[r2SCAN+rVV10] a shorted capacitor of wurtzite Al0.67Sc0.33N (0001) between Mo(110) electrodes, 8 cation planes thick, ordered alloy with zigzag chains of the rarer cation, bcc Mo strained to fit the film, abrupt single-domain model, with 1/3 H added for each outermost cation at its top interface, at the top electrode (remark: this method missed its lab check; includes any change in the interface's bonding): change in electron barrier height on polarisation reversal (pointing away from the electrode minus towards it) = -0.30 eV, effective charge-screening length l_eff = -0.012 Å
[PBEsol on r2SCAN+rVV10 geometries] short-circuited CoSi2(001)/Hf0.5Zr0.5O2(001)/CoSi2(001) capacitor with a ferroelectric Pca2_1 film and Si-terminated electrodes, 8 cation planes thick, ordered alloy, fluorite-type CoSi2 strained to fit the film, abrupt single-domain model, polarization counted from cubic fluorite, with 1/2 F added for each outermost cation at its top interface, at the bottom electrode (remark: the same calculation in r2SCAN+rVV10 missed its lab check; the electrode is strained by up to 5.1%; an electrode reconstructed; includes any change in the interface's bonding): change in electron barrier height on polarisation reversal (pointing away from the electrode minus towards it) = -0.06 eV
[PBEsol on r2SCAN+rVV10 geometries] MFM capacitor at V = 0 (film: Pca21 Hf0.5Zr0.5O2 (001), both electrodes: Mo (110)), 8 cation planes thick, ordered alloy, bcc Mo strained to fit the film, abrupt single-domain model, polarization counted from cubic fluorite, with Al in place of all the outermost cations and 1/2 O removed for each outermost cation at its top interface, at the bottom electrode (remark: the same calculation in r2SCAN+rVV10 missed its lab check; includes any change in the interface's bonding): change in electron barrier height on polarisation reversal (pointing away from the electrode minus towards it) = -0.01 eV
[PBEsol with a finer k-mesh on r2SCAN+rVV10 geometries] a shorted capacitor of polar (Pca21) HfO2 (001) between Mo-ended MoN(0001) electrodes, 8 cation planes thick, NiAs-type MoN strained to fit the film, abrupt single-domain model, polarization counted from cubic fluorite (remark: the same calculation in r2SCAN+rVV10 missed its lab check; the electrode is strained by up to 5.7%; includes any change in the interface's bonding): change in electron barrier height on polarisation reversal (pointing away from the electrode minus towards it) = -0.63 eV
[RPBE on r2SCAN+rVV10 geometries] a shorted capacitor of polar (Pca21) Hf0.5Zr0.5O2 (001) between Mo-ended MoN(0001) electrodes, 8 cation planes thick, ordered alloy, NiAs-type MoN strained to fit the film, abrupt single-domain model, polarization counted from cubic fluorite (remark: the same calculation in r2SCAN+rVV10 missed its lab check; the electrode is strained by up to 8.1%; includes any change in the interface's bonding): change in electron barrier height on polarisation reversal (pointing away from the electrode minus towards it) = -0.93 eV
[PBEsol with a finer k-mesh on r2SCAN+rVV10 geometries] wurtzite-phase Al0.86B0.14N (0001) layer between two grounded W-terminated WN (0001) contacts, 8 cation layers, ordered alloy with the minority cation in zigzag chains, NiAs-structure WN electrodes strained to the film's in-plane lattice, single domain (remark: the same calculation in r2SCAN+rVV10 missed its lab check; the electrode is strained by up to 5.5%; an interface reacted; includes any change in the interface's bonding): change in electron barrier height on polarisation reversal (pointing away from the electrode minus towards it) = -0.28 eV
[TASK on r2SCAN+rVV10 geometries] WSi2(110)/FE-ZrO2(001) (Pca2_1)/WSi2(110) junction at zero bias (short circuit), 8 cation planes thick, tetragonal WSi2 strained to fit the film, abrupt single-domain model, polarization counted from cubic fluorite (remark: the same calculation in r2SCAN+rVV10 missed its lab check; the electrode is strained by up to 7.2%; includes any change in the interface's bonding): change in electron barrier height on polarisation reversal (pointing away from the electrode minus towards it) = -1.18 eV
[r2SCAN+rVV10] wurtzite-phase Zn0.67Mg0.33O (0001) layer between two grounded B-terminated ZrB2 (0001) contacts, 8 cation layers, cation-ordered alloy with the minority species in zigzag chains, AlB2-structured ZrB2 strained into lattice match with the film, sharp-interface monodomain model (remark: this method missed its lab check; carriers spilled into the film in r2SCAN+rVV10, so barriers and fields reflect a pinned band edge, not the interface; includes any change in the interface's bonding): change in electron barrier height on polarisation reversal (pointing away from the electrode minus towards it) = -2.33 eV, effective charge-screening length l_eff = -0.111 Å
[RPBE on r2SCAN+rVV10 geometries] MFM capacitor at V = 0 (film: Pca21 Hf0.5Zr0.5O2 (001), both electrodes: W (110)), 8 cation planes thick, ordered alloy, bcc W strained to fit the film, abrupt single-domain model, polarization counted from cubic fluorite, with V in place of all the outermost cations and 1/2 O added for each outermost cation at its top interface, at the bottom electrode (remark: the same calculation in r2SCAN+rVV10 missed its lab check; sensitive to spin; includes any change in the interface's bonding): change in electron barrier height on polarisation reversal (pointing away from the electrode minus towards it) = -0.40 eV
[LDA on r2SCAN+rVV10 geometries] short-circuited TiN(111)/Pca2_1-Hf0.5Zr0.5O2(001)/TiN(111) heterostructure with each electrode terminated by its Ti plane, 8 cation planes thick, ordered alloy, rock-salt TiN strained to fit the film, abrupt single-domain model, polarization counted from cubic fluorite, with Hf in place of all the outermost cations at its top interface, at the bottom electrode (remark: the same calculation in r2SCAN+rVV10 missed its lab check; includes any change in the interface's bonding): change in electron barrier height on polarisation reversal (pointing away from the electrode minus towards it) = 0.41 eV
[r2SCAN+rVV10] a shorted capacitor of polar (Pca21) Hf0.5Zr0.5O2 (111) between Rh(111) electrodes, 6 cation planes thick, ordered alloy, fcc Rh strained to fit the film, abrupt single-domain model, polarization counted from cubic fluorite, with 1 O added for each outermost cation at its top interface, at the top electrode (remark: this method missed its lab check; includes any change in the interface's bonding): change in electron barrier height on polarisation reversal (pointing away from the electrode minus towards it) = -0.13 eV, effective charge-screening length l_eff = -0.018 Å